DFT results

Li4Mn3Cr(PO4)4 in Pm / r2SCAN+U / Cr-site Vzz: 9.15 ×10²¹ V/m² / Cr quadrupolar asymmetry parameter ηQ: 0.16 / unsigned quadrupole coupling constant (QCC) of Cr: 33.2 MHz / highest pure quadrupole resonance frequency of chromium: 16.7 MHz
C17H16N4 in No. 7 / r2SCAN+rVV10 / stiffness coefficient c44: 9.4 GPa / stiffness coefficient c55: 5.5 GPa / stiffness coefficient c66: 3.4 GPa / stiffness coefficient c15: -1.0 GPa / stiffness coefficient c25: 0.9 GPa / stiffness coefficient c35: 1.8 GPa
C16H30N2NiO10 in No. 2 / HSE06 / calculated E_gap: 4.7 eV
HfCo2B2 in I4/mmm / r²SCAN / shortest B–B bond length: 1.97 Å / Co–B nearest-neighbor distance: 2.06 Å / Hf–B nearest-neighbor distance: 2.62 Å